[r2SCAN] SrTiO [P4/nmm]: maximum local moment m_max = 1.07 μ_B, saturation magnetisation μ_0M_s = 0.00 T, Fermi-level spin polarization magnitude = 0.00 %, energy advantage of parallel spin alignment over the best alternative arrangement = -34 meV per magnetic atom
[r2SCAN] Ca₄MgIr₃O₁₄ [R3̄m]: volumetric mass density = 6.09 g/cm3, E_coh per atom = 5.13 eV per atom, N(E_F) = 0.395 per eV per atom
[r2SCAN+U] ZrTi₂O₅ [C2/m]: net magnetic moment μ = 0.00 μB/atom
[r2SCAN+rVV10] LiGaO₂ (lithium gallate) [I4̄2d]: incompressibility = 101 GPa